{"compound": "low quartz (silica)", "system": "Ge dopant on a Si site complexed with an As dopant on a Si site, defect charge of +1", "method": "r2SCAN", "Bader atomic charge at a single O site (distance to defect centre: 0.7 Å) [e]": -1.19, "O QTAIM charge (single atom, 2.3 Å from the defect centre, lower-valued of 2 site types there) [e]": -1.44, "q_Bader(O) for one atom 2.3 Å from the defect center (higher of 2 distinct values at this distance) [e]": -1.33, "O QTAIM charge (single atom, 2.7 Å from the defect centre, lower-valued of 2 site types there) [e]": -1.44, "q_Bader(O) for one atom 2.7 Å from the defect center (higher of 2 distinct values at this distance) [e]": -1.33, "O QTAIM charge (single atom, 2.9 Å from the defect centre, lower-valued of 2 site types there) [e]": -1.43}